We ran PBEsol+D3(BJ) on In$_{2}$Ga$_{2}$AlSbAs$_{4}$ (Cm, no. 8) (remark: doubtful: it includes the strain energy of another functional's geometry) and found that its enthalpy of mixing ΔH$_{mix}$ from the Cm end members In$_{2}$Ga$_{2}$AlSb$_{5}$ and In$_{2}$Ga$_{2}$AlAs$_{5}$ is 8.925 meV atom⁻¹.